Calculated properties

r2SCAN+rVV10 gives vacancy-compensated Co-doped ZrO2 in the antipolar Pbca structure, 3.12% Co on cation sites, 1.56% V_O on O sites (fully relaxed, single Zr31CoO63 SQS) a mean Bader charge of Co of 1.36 e, a mean Bader charge of Zr of 2.69 e and a mean Bader charge of O of -1.34 e.

r2SCAN+rVV10 predicts that monoclinic (P21/c) HfO2 with Co on 3.12% of the cation sites and compensating vacancies on 1.56% of the O sites (stress-free, one quasi-random Hf31CoO63 cell) has a mean Bader charge of Co of 1.36 e, a mean Bader charge of Hf of 2.72 e and a mean Bader charge of O of -1.36 e.

r2SCAN+rVV10 predicts that Co-doped polar orthorhombic HfO2 (Pca2₁) with Co on 6.25% of cation sites and charge-compensating vacancies on 3.12% of O sites (fully relaxed, single Hf30Co2O62 SQS) has a mean Bader charge of Co of 1.36 e, a mean Bader charge of Hf of 2.72 e and a mean Bader charge of O of -1.36 e.

r2SCAN+rVV10 predicts that Co-doped polar orthorhombic ZrO2 (Pca2₁) with Co on 9.38% of cation sites and charge-compensating vacancies on 4.69% of O sites (fully relaxed, single Zr29Co3O61 SQS) has a mean Bader charge of Co of 1.37 e, a mean Bader charge of Zr of 2.68 e and a mean Bader charge of O of -1.34 e.